film of Fm3̄m SrSe(100) on F4̄3m ScPdSb(110), fit 2
functional: r²SCAN+rVV10 with HSE06 band edges
ΔE_v (SrSe relative to ScPdSb): -2.03 eV
ΔE_c (SrSe relative to ScPdSb): 0.514 eV

film of Fm3̄m NaCl(100) on P4/nmm TmOI(001), fit 2
functional: r²SCAN+rVV10 with HSE06 band edges
remark: 4f levels left out
ΔE_v (NaCl relative to TmOI): -1.02 eV
ΔE_c (NaCl relative to TmOI): 1.65 eV

P-3m1 MgBr2(0001) on P63/mmc GaSe(0001)
functional: r²SCAN+rVV10 with HSE06 band edges
ΔE_v (MgBr₂ relative to GaSe): -2.46 eV
ΔE_c (MgBr₂ relative to GaSe): 1.21 eV

film of Fm3̄m NaCl(100) on Im3̄ IrP₃(100)
functional: r²SCAN+rVV10 with HSE06 band edges
ΔE_v (NaCl relative to IrP₃): -2.71 eV
ΔE_c (NaCl relative to IrP₃): 3.28 eV

film of F4̄3m AlSb(110) on F4̄3m GaSb(110)
functional: r²SCAN+rVV10 with HSE06 band edges
ΔE_v (AlSb relative to GaSb): -0.490 eV
ΔE_c (AlSb relative to GaSb): 0.450 eV
measured: the interface of GaSb with AlSb: valence band offset = 0.4 eV (in size, superlattice, photoemission), conduction band offset = 0.5 eV (in size, superlattice, photoemission)

film of Pm3̄m RbHgF₃(110) on P3̄m1 MgAl₂C₂(101̄1)
functional: r²SCAN+rVV10 with HSE06 band edges
ΔE_v (RbHgF₃ relative to MgAl₂C₂): -1.97 eV
ΔE_c (RbHgF₃ relative to MgAl₂C₂): -2.27 eV

film of R3̄m SrZrN₂(101̄4) on P2/c ScTaO₄(010)
functional: r²SCAN+rVV10 with HSE06 band edges
ΔE_v (SrZrN₂ relative to ScTaO₄): 2.65 eV
ΔE_c (SrZrN₂ relative to ScTaO₄): -2.00 eV

Fm-3m CaO(100) on R-3m BaSiF6(11-20)
functional: r²SCAN+rVV10 with HSE06 band edges
ΔE_v (CaO relative to BaSiF₆): 4.47 eV
ΔE_c (CaO relative to BaSiF₆): -0.530 eV